Simulation summary

1. Sc$_4$SeS$_4$ (space group #12): r2SCAN+rVV10 shear modulus 51 GPa, E-modulus 124 GPa
2. nickeline (NiAs) (space group P63/mmc): r2SCAN+rVV10 E$_{form}$ -0.31 eV per atom [lab value: formation enthalpy -72 kJ/mol (hexagonal, 298 K)]